Simulation summary

According to transition-state theory with Eckart tunneling on CCSD(T)//ωB97X-D3(BJ), the gas-phase proton-transfer reaction SiBr2Cl2 + HCl → SiBrCl3 + HBr (remark: the same calculation in ωB97M-V missed its lab check on rates; its basis overbinds saddles with such heavy atoms, so the barrier is probably too low) has a base-10 logarithm of the limiting high-pressure rate constant k_∞ in cm³ molecule⁻¹ s⁻¹ at 100 °C of -37.8, a base-10 logarithm of the limiting high-pressure rate constant k_∞ in cm³ molecule⁻¹ s⁻¹ at 200 °C of -32.5, a base-10 logarithm of the limiting high-pressure rate constant k_∞ in cm³ molecule⁻¹ s⁻¹ at 300 °C of -29.1 and a base-10 logarithm of the limiting high-pressure rate constant k_∞ in cm³ molecule⁻¹ s⁻¹ at 400 °C of -26.7.
At the r2SCAN level, an O atom (bonded to 3 Ga; 3.86 Å from the defect) at an O vacancy (charge 0; the missing O was bonded to 3 Ga; nearest metals Ga at 1.4 Å, Ga at 1.6 Å, Ga at 2.0 Å, Ga at 2.8 Å and Zn at 3.1 Å) in amorphous gallium zinc oxide with an atomic Ga:Zn ratio of 5:1 (remark: such values missed their lab check; a learned potential made the glass) shows a C_Q(¹⁷O) of 5.46 MHz and an electric field gradient asymmetry parameter of 0.49.
At the PBEsol on r²SCAN geometries level, dissolved Co in IrSi (space group Pnma) (rich limits set by the pure elements or spontaneous vacancies, ignoring other compounds) (remark: not checked against measurements) shows a Q_int (equilibrium, Ir-rich, from the most stable site) of 2.80 eV and a Q_int (equilibrium, Si-rich, from the most stable site) of 4.25 eV.
At the r²SCAN with half a core hole level, an O atom (neighbours Ga at 1.85 Å (which has 5 O), Ga at 1.93 Å (5 O), In at 2.11 Å (5 O)) in amorphous In-Ga-Zn oxide (In:Ga:Zn = 1:4:1) (defect-free, quenched sample 7, 1 eV broadening, energy scale calibrated to ZnO's measured peak) (remark: not checked against measurements; a learned potential made the glass) shows an O K-edge XANES peak height (absolute cross section, peak 1 of 3) of 1.10 Mb, an O K-edge XAS peak cross-section (peak 2 of 3) of 1.11 Mb and a σ_abs at the 3rd of 3 O K-edge peaks of 0.50 Mb.